Simulation summary

Cd2Fe3Si [R-3m] by rSCAN → total magnetic moment per atom 1.24 Bohr magnetons per atom
BrI₇O₂W₂ [P1, no. 1] by r2SCAN+rVV10 → volume 30.4 Å³ per atom